Calculated properties

* amorphous Ga-Zn oxide (Ga:Zn = 1:1), Zn atom (bonded to 4 O; 3.68 Å from the defect) at interstitial H (charge -1; as H on metal; nearest metals Ga at 1.5 Å, Zn at 2.1 Å, Ga at 2.7 Å, Zn at 2.9 Å and Ga at 3.1 Å): r2SCAN meta-GGA (remark: such values missed their lab check; a learned potential made the glass; usually not the lowest form at this charge; includes a lasting rearrangement of the glass) ⁶⁷Zn C_Q -19.0 MHz, electric-field-gradient (EFG) asymmetry η 0.22
* amorphous ternary oxide containing indium and zinc in a mole ratio of 1 to 2, Zn atom (bonded to 4 O at 1.94 to 2.15 Å), defect-free, melt-quenched sample 4: LAK on r²SCAN geometries (remark: such values missed their lab check; a learned potential made the glass) ⁶⁷Zn C_Q -26.7 MHz
* amorphous ternary oxide containing indium and zinc in a mole ratio of 2 to 1, Zn atom (bonded to 4 O; to 5 O without the defect; 2.26 Å from the defect) at interstitial H (charge +1; as a hydroxyl; nearest metals Zn at 2.3 Å, In at 2.6 Å, In at 2.7 Å, In at 2.8 Å and In at 3.0 Å): HSE06 on r²SCAN geometries (remark: such values missed their lab check; a learned potential made the glass) ⁶⁷Zn C_Q 30.7 MHz
* amorphous ternary oxide containing gallium and zinc in a mole ratio of 1 to 5, Zn atom (bonded to 4 O; 3.86 Å from the defect) at an O vacancy (charge +2; the missing O was bonded to 4 Zn; nearest metals Zn at 2.3 Å, Zn at 2.4 Å, Zn at 2.6 Å, Zn at 3.3 Å and Zn at 3.4 Å): HSE06 on r²SCAN geometries (remark: such values missed their lab check; a learned potential made the glass) ⁶⁷Zn C_Q 19.8 MHz
* amorphous ternary oxide containing indium and zinc in a mole ratio of 1 to 5, Zn atom (bonded to 4 O at 1.93 to 2.04 Å) (the lower in coupling of 2 such), defect-free, melt-quenched sample 6: LAK on r²SCAN geometries (remark: such values missed their lab check; a learned potential made the glass) ⁶⁷Zn C_Q -20.8 MHz
* In-Ga-Zn oxide (amorphous, 2:1:3 metal atomic ratio), Zn atom (bonded to 4 O; 3.73 Å from the defect) at interstitial H (charge -1; as a hydroxyl; nearest metals Zn at 2.2 Å, In at 2.4 Å, In at 2.6 Å, Zn at 2.7 Å and Zn at 2.8 Å): LAK on r²SCAN geometries (remark: such values missed their lab check; a learned potential made the glass; it may ionize in a larger cell; metals trap two of the electrons, and in HSE06 such forms are almost never as stable as charge +1) ⁶⁷Zn C_Q -25.1 MHz